Simulation summary

HSE06 predicts that Si on B's site next to a vacancy of N in BN [F-43m] (charge 0, spin 1, about C3v symmetry, nucleus: B with 4 N at 1.55 to 1.57 Å, 4.22 Å from the atom with the most spin, mean of 6 alike) has a CQ(¹¹B) of -0.08 MHz, a Voronoi atomic spin population ρ of 0.014 electrons, a local s-channel spin population (PAW-sphere projection) of 0.003 electrons and a net p-electron spin within the atom's projector augmented-wave sphere of 0.009 electrons.